Simulation summary

| Compound | System | Functional | Remark | Result |
|---|---|---|---|---|
| stepped Si(001)-(2×1) with rebonded SB steps, H-terminated except at the reaction site | reaction SiHCl3(g) → SiCl3* + H* (dissociative adsorption) at two neighbouring rebonded atoms at a step's foot (bare Si and bare Si), cell cross-section 4.73 nm² parallel to the surface | r2SCAN+rVV10 | not checked against measurements | adsorption energy before reaction (negative if bound) -0.36 eV; E(product) − E(separated reactants) -2.72 eV |
| OH-covered SiO2 (101) surface (α-cristobalite model) with 4.9 (Si-O)3Si-OH groups per nm² | etch step (*O)3Si(OH) + HF(g) → (*O)2SiF(OH) + *OH (HF breaking the Si-O back bond), simulation cell with a 1.63 nm² cross-section parallel to the surface | ωB97M-V//r2SCAN+rVV10 | not checked against measurements | adsorption energy before reaction (negative if bound) -0.63 eV; energy of the product relative to the separated reactants 0.15 eV; lowest reaction energy found among the sites, separated reactants to product -0.41 eV |
| Si0.5Ge0.5(100)-(2×1), with one H on each dimer atom | etch step (*Ge)Si(OH)3 + H2O(g) → *GeH + Si(OH)4(g) (H2O breaking the last Si-Ge back bond; once the site has reacted with 2 H2O), at the Si that starts bonded to O at 1.63, O at 1.64, O at 1.64 and Ge at 2.39 Å, whose 2.39 Å bond breaks, 1.22 nm² cell | HSE06-D3(BJ)//r2SCAN+rVV10 | not checked against measurements; one random arrangement of the alloy | reactant adsorption energy (negative if bound) -0.43 eV |